crystal, system, method, remark, result
Au_6 supported on single-layer h-BN, lowest flat-lying form, r²SCAN+rVV10, -, "d_min(Au-Au) in the cluster 2.60 Å; shortest interatomic distance to B in the surface 3.07 Å; sum of the Bader charges of the cluster atoms -0.01 e; Hirshfeld net spin population N↑ − N↓ of the cluster 0.0 Bohr magnetons; cluster–support adhesion energy, E_adh (gas-phase cluster fixed in the adsorbed geometry as reference, positive for binding) 1.25 eV"
Au_5 cluster on the clean wurtzite ZnO(10-10) surface, lowest flat-lying form, r²SCAN+rVV10, -, "d_min(Au-Au) in the cluster 2.62 Å; shortest interatomic distance to O in the surface 2.17 Å; sum of the Bader charges of the cluster atoms -0.02 e; Hirshfeld net spin population N↑ − N↓ of the cluster 0.6 Bohr magnetons; cluster–support adhesion energy, E_adh (gas-phase cluster fixed in the adsorbed geometry as reference, positive for binding) 4.66 eV"
supported Au_6 cluster on bare β-phase Si3N4(0001), lowest flat-lying form, r²SCAN+rVV10, "the surface is metastable, as it has a lower form; the flat form isn't level", "d_min(Au-Au) in the cluster 2.64 Å; shortest interatomic distance to N in the surface 2.09 Å; sum of the Bader charges of the cluster atoms -1.05 e; Hirshfeld net spin population N↑ − N↓ of the cluster 0.0 Bohr magnetons; cluster–support adhesion energy, E_adh (gas-phase cluster fixed in the adsorbed geometry as reference, positive for binding) 11.91 eV"
"Au_4 on O-terminated TiN(111), O filling every site of the next N layer", lowest heaped or upright form, r²SCAN+rVV10, an idealized termination, "d_min(Au-Au) in the cluster 2.51 Å; shortest interatomic distance to O in the surface 2.11 Å; sum of the Bader charges of the cluster atoms 0.17 e; Hirshfeld net spin population N↑ − N↓ of the cluster 0.0 Bohr magnetons; cluster–support adhesion energy, E_adh (gas-phase cluster fixed in the adsorbed geometry as reference, positive for binding) 1.89 eV"
a 6-atom Au cluster on graphene, lowest heaped or upright form, r²SCAN+rVV10, -, "d_min(Au-Au) in the cluster 2.59 Å; shortest interatomic distance to C in the surface 2.80 Å; sum of the Bader charges of the cluster atoms -0.05 e; Hirshfeld net spin population N↑ − N↓ of the cluster 0.0 Bohr magnetons; cluster–support adhesion energy, E_adh (gas-phase cluster fixed in the adsorbed geometry as reference, positive for binding) 0.98 eV"
Au_2/hydroxylated α-Al2O3(0001) with 15.3 μ-OH per nm², lowest heaped or upright form, r²SCAN+rVV10, -, "d_min(Au-Au) in the cluster 2.47 Å; shortest interatomic distance to O in the surface 2.13 Å; sum of the Bader charges of the cluster atoms -0.15 e; Hirshfeld net spin population N↑ − N↓ of the cluster 0.0 Bohr magnetons; cluster–support adhesion energy, E_adh (gas-phase cluster fixed in the adsorbed geometry as reference, positive for binding) 1.71 eV"
a 6-atom Au cluster on Ru(0001), lowest flat-lying form, r²SCAN+rVV10, the program warned about an electronic state, "d_min(Au-Au) in the cluster 2.78 Å; shortest interatomic distance to Ru in the surface 2.67 Å; sum of the Bader charges of the cluster atoms -1.22 e; Hirshfeld net spin population N↑ − N↓ of the cluster 0.0 Bohr magnetons; cluster–support adhesion energy, E_adh (gas-phase cluster fixed in the adsorbed geometry as reference, positive for binding) 12.19 eV"
a 2-atom Au cluster on monolayer MoS2, lowest heaped or upright form, r²SCAN+rVV10, -, "d_min(Au-Au) in the cluster 2.48 Å; shortest interatomic distance to S in the surface 2.25 Å; sum of the Bader charges of the cluster atoms -0.11 e; Hirshfeld net spin population N↑ − N↓ of the cluster 0.0 Bohr magnetons; cluster–support adhesion energy, E_adh (gas-phase cluster fixed in the adsorbed geometry as reference, positive for binding) 1.53 eV"
6-atom Au cluster on α-SiO2(101) (cristobalite) with a surface F density of 4.9 nm⁻², lowest flat-lying form, r²SCAN+rVV10, the flat form isn't level, "d_min(Au-Au) in the cluster 2.58 Å; shortest interatomic distance to F in the surface 2.91 Å; sum of the Bader charges of the cluster atoms 0.09 e; Hirshfeld net spin population N↑ − N↓ of the cluster 0.0 Bohr magnetons; cluster–support adhesion energy, E_adh (gas-phase cluster fixed in the adsorbed geometry as reference, positive for binding) 0.89 eV"